DFT results

crystal & symmetry & case & functional & result \\
\hline
Ca$_3$Co$_2$O$_6$ & #167 & - & DFT-r2SCAN & formation energy -2.37 eV per atom \\
Ca$_4$Pt$_3$ & #220 & - & DFT-r2SCAN & formation energy -0.87 eV per atom \\
Cu$_3$B$_5$O$_9$ & #19 & - & DFT-r2SCAN & shear elastic modulus 73 GPa; E 159 GPa \\
Ti2AsTe & P-6m2 & - & DFT-r2SCAN & V/N 20.1 Å^3/atom \\
Cu$_3$Al$_2$ & #63 & (010)-oriented surface & DFT-r2SCAN & surface energy 1.19 J m-2 \\
LaHf2N3 & P63/mmc & - & DFT-r2SCAN & B$_0$ 199 GPa \\
Pt$_2$HfS$_4$ & #12 & (001)-oriented surface & r2SCAN+rVV10 & surface energy 0.17 J m-2 \\
Ni$_4$SnGe & #31 & (120)-oriented surface, non-spin-polarized & DFT-r2SCAN & work function Φ 4.70 eV \\
La$_4$Cu$_2$O & #139 & (112)-oriented surface & DFT-r2SCAN & r2SCAN E$_{ad}$(H$_2$O) -0.87 eV; r2SCAN E$_{ad}$(NH$_3$) -0.83 eV; r2SCAN adsorption energy difference (H$_2$O minus NH$_3$) -0.040 eV \\
Sr$_8$Ca$_7$PdO$_{16}$ & #2 & - & r2SCAN0 & V/N 15.3 Å^3/atom \\
HgOS & Ama2 & - & r2SCAN+rVV10 & B$_0$ 31 GPa \\
Hg3Zn2Be5Te10 & C222 & - & DFT-r2SCAN & B$_0$ 51 GPa \\
TlAgCd$_2$Se$_4$ & #31 & - & r2SCAN+rVV10 & net magnetic moment μ 0.00 Bohr magnetons per atom \\
HfTi$_2$N$_3$ & #194 & - & DFT-r2SCAN & computed VBM–CBM gap 0.00 eV \\
η-Ti$_3$Cr$_3$O & - & - & DFT-PBEsol & B$_0$ 213 GPa \\
Li$_3$Mg$_2$Be$_2$Al$_3$S$_{10}$ & #122 & - & DFT-HSE06 & computed smallest valence-to-conduction band separation at the same k-point 4.41 eV \\
Ba$_2$BiInSe$_5$ & #36 & - & the study of doping limits (r2SCAN+rVV10, against HSE06's band edges) & p-type doping limit above the VBM -0.21 eV; CBM energy minus n-type Fermi-level pinning energy -0.10 eV \\
CuAlSi$_2$P$_4$ & #121 & neutral copper vacancy & DFT-r2SCAN & change in net magnetic moment per vacancy 0.00 Bohr magnetons \\
norbergite-type Al$_3$BO$_6$ & - & - & r2SCAN+rVV10 & B$_0$ 234 GPa \\
Nb11RuSi24 & C222 & element: Ru & r2SCAN, harmonic & r2SCAN frequency of the lowest optical mode at Γ (negative values denote imaginary frequencies) 104 cm⁻¹; highest zone-centre mode frequency from r²SCAN, neglecting LO–TO splitting 413 cm⁻¹; lowest cell-doubling phonon frequency (r2SCAN, negative if imaginary) 92 cm⁻¹; max. imag. phonon freq. (r2SCAN, listed as negative, 0 if none) 0 cm⁻¹; highest phonon frequency calculated with r2SCAN 414 cm⁻¹; r²SCAN mean phonon frequency 271 cm⁻¹ \\
Co$_3$V$_8$O$_{24}$ & #2 & - & r2SCAN+U & mass density 4.04 g/cc; E$_{hull}$ (compound itself excluded from the hull) 43 meV per atom \\
KNaMgSnSe4 & P-42c & - & DFT-HSE06 & computed VBM–CBM gap 2.76 eV \\
Ba$_4$P$_2$S & #62 & (100)-oriented surface & r2SCAN+rVV10 & surface energy 0.57 J m-2 \\
YSc$_2$CdN & #123 & (210)-oriented surface & DFT-r2SCAN & surface energy 1.61 J m-2 \\